According to DFT (r2SCAN), Ba1 O6 Sr1 Zr2 [P4/mmm] (under biaxial strain of +2% in the (001) plane) has an a of 4.262 Å, a c of 8.279 Å, a D_calc of 5.559 g/cm3, a mean nearest-neighbour (NN) spacing of 2.270 Å, a min. O–1NN distance of 2.045 Å and a distance from oxygen to the furthest atom in its first coordination sphere of 2.131 Å.

At the PET-MAD-S 1.6 (machine-learned potential) level, Mo6 Pt1 Rh1 [P4/mmm] shows a cell volume per atom of 15.3 Å³/atom.